Q: What does r²SCAN give for a Ga atom (bonded to 4 O; 3.86 Å from the defect) at an O vacancy holding one H (charge -1; as H on metal; the missing O was bonded to 2 Ga and 1 Zn; nearest metals Zn at 1.6 Å, Ga at 1.7 Å, Ga at 1.9 Å, Ga at 3.2 Å and Ga at 3.2 Å) in amorphous In-Ga-Zn oxide (In:Ga:Zn = 1:4:1) (remark: such values missed their lab check; a learned potential made the glass; metals trap two of the electrons, and in HSE06 such forms are almost never as stable as charge +1; the sign means little, as η is near 1)?
A: The gallium-71 quadrupolar coupling C_Q is -9.5 MHz and the quadrupolar asymmetry is 0.98.

Q: What does LAK on r²SCAN geometries give for a Ga atom (bonded to 4 O and 1 H; to 5 O without the defect; 1.79 Å from the defect) at an O vacancy holding one H (charge -1; as H on metal; the missing O was bonded to 1 In and 3 Ga; nearest metals Ga at 1.4 Å, Ga at 2.0 Å, Ga at 2.3 Å, In at 3.1 Å and Ga at 3.3 Å) in amorphous In-Ga oxide (In:Ga = 1:2) (remark: such values missed their lab check; a learned potential made the glass; metals trap two of the electrons, and in HSE06 such forms are almost never as stable as charge +1)?
A: The gallium-71 quadrupolar coupling C_Q is -12.8 MHz.